DFT results

When an ordered monolayer of the amine C18H39N (R-NH2 → RNH2*, R = octadecyl) on bare Re(0001) (5.08 molecules per nm², 1 per cell) is calculated with rev-vdW-DF2 (remark: this kind of calculation missed its lab check; such tilts were far too large), the chain tilt θt away from the perpendicular to the surface is 32 degrees.
When an ordered monolayer of the phosphonic acid C11H25O4P (R-PO(OH)2 → RPO3H* + H*, R = 11-hydroxyundecyl, H* on a surface anion) on bare GaN(10-10) surface (molecules packed at 3.04 per nm², 1 to a cell) is calculated with rev-vdW-DF2 (remark: this kind of calculation missed its lab check; such tilts were far too large; protons moved, so the layer isn't quite the equation's product), the chain tilt θt away from the perpendicular to the surface is 59 degrees.
When an ordered monolayer of the alcohol C10H5F17O (R-OH → RO* + ½ H2, R = 1H,1H,2H,2H-perfluorodecyl) on pristine Au(111) (molecules packed at 2.29 per nm², 1 to a cell) is calculated with rev-vdW-DF2 (remark: this kind of calculation missed its lab check; such tilts were far too large; without the herringbone reconstruction), the chain tilt θt away from the perpendicular to the surface is 57 degrees.
We ran rev-vdW-DF2 on an ordered monolayer of the carboxylic acid C8H8O2 (R-COOH → RCOO* + H*, R = benzyl, H* on a surface anion) on clean rutile TiO2(110) slab (molecules packed at 2.61 per nm², 1 to a cell) (remark: this kind of calculation missed its lab check; sensitive to the slab's thickness; such tilts were far too large) and found that its chain tilt θt away from the perpendicular to the surface is 74 degrees.
We ran rev-vdW-DF2 on an ordered monolayer of the phosphonic acid C12H27O3P (R-PO(OH)2 → RPO3H* + ½ H2, R = dodecyl) on pristine Pt(111) (molecules packed at 5 per nm², 1 to a cell) (remark: this kind of calculation missed its lab check; such tilts were far too large; includes a rearrangement of the surface) and found that its chain tilt θt away from the perpendicular to the surface is 33 degrees.
When an ordered monolayer of the amine C12H27N (R-NH2 → RNH2*, R = dodecyl) on pristine Ni(111) (molecules packed at 4.81 per nm², 1 to a cell) is calculated with rev-vdW-DF2 (remark: this kind of calculation missed its lab check; such tilts were far too large), the chain tilt θt away from the perpendicular to the surface is 31 degrees.
When an ordered monolayer of the thiol C10H5F17S (R-SH → RS* + ½ H2, R = 1H,1H,2H,2H-perfluorodecyl) on bare Ti(0001) (2.25 molecules per nm², 1 per cell) is calculated with rev-vdW-DF2 (remark: this kind of calculation missed its lab check; r2SCAN+rVV10's magnetism here may be an artefact; such tilts were far too large; without spin, though the layer may be magnetic), the chain tilt θt away from the perpendicular to the surface is 59 degrees.
We ran rev-vdW-DF2 on an ordered monolayer of the amine C4H11N (R-NH2 → RNH2*, R = butyl) on pristine Al(111) (molecules packed at 3.63 per nm², 1 to a cell) (remark: this kind of calculation missed its lab check; such tilts were far too large) and found that its chain tilt θt away from the perpendicular to the surface is 56 degrees.
We ran rev-vdW-DF2 on an ordered monolayer of the sulfonic acid C8H18O3S (R-SO3H → RSO3* + ½ H2, R = octyl) on bare NiAl(110) surface (molecules packed at 4.33 per nm², 1 to a cell) (remark: this kind of calculation missed its lab check; such tilts were far too large) and found that its chain tilt θt away from the perpendicular to the surface is 36 degrees.
When an ordered monolayer of the amine C12H27N (R-NH2 → RNH2*, R = dodecyl) on pristine Ir(111) (molecules packed at 5.24 per nm², 1 to a cell) is calculated with rev-vdW-DF2 (remark: this kind of calculation missed its lab check; such tilts were far too large), the chain tilt θt away from the perpendicular to the surface is 4 degrees.
We ran rev-vdW-DF2 on an ordered monolayer of the thiol C8H18S (R-SH → RS* + ½ H2, R = octyl) on bare WC(0001), ending in W (molecules packed at 4.55 per nm², 1 to a cell) (remark: this kind of calculation missed its lab check; such tilts were far too large) and found that its chain tilt θt away from the perpendicular to the surface is 38 degrees.
We ran rev-vdW-DF2 on an ordered monolayer of the thiol C12H10S (R-SH → RS* + H*, R = biphenyl-4-yl, H* on a surface anion) on bare wurtzite ZnO(10-10) (2.98 molecules per nm², 1 per cell) (remark: this kind of calculation missed its lab check; such tilts were far too large) and found that its chain tilt θt away from the perpendicular to the surface is 50 degrees.